Simulation summary

r2SCAN+rVV10 gives OsSbS (#14) a G of 110 GPa and a Young's modulus (Y) of 271 GPa. r2SCAN+rVV10 gives HfNi5 (F-43m) a G of 104 GPa and a Young's modulus (Y) of 269 GPa. r2SCAN+U predicts that Li4Mn3Ti2O10 (P-1) has a G of 62 GPa and a Young's modulus (Y) of 154 GPa. DFT-r2SCAN gives Ba₃SrMg₂Si₄O₁₄ (#8) a G of 45 GPa and a Young's modulus (Y) of 115 GPa.